First-principles data

GaRuCrV (space group F-43m), (110) surface, t_film = 6.3 Å / DFT-r2SCAN (remark: doubtful) / DOS within ~0.2 eV of E_F: 0.656 states/eV per atom / spin polarization near the Fermi level: 3.32 % / largest local magnetic moment (spin contribution): 3.537 μ_B
Co4LaCaGe4 (space group P4/mmm), (101) surface, t_film = 3.7 Å / r2SCAN+rVV10 (remark: doubtful) / DOS within ~0.2 eV of E_F: 0.499 states/eV per atom
Pd2AuSn4 (space group R-3m) / r2SCAN+SOC / DOS within ~0.2 eV of E_F: 0.332 states/eV per atom
Au2SiTe4, slab cut parallel to the (101) plane, ~10 Å thick, indexed on the ordered crystal's axes, outermost Te replaced by S / DFT-PBEsol / DOS within ~0.2 eV of E_F: 0.518 states/eV per atom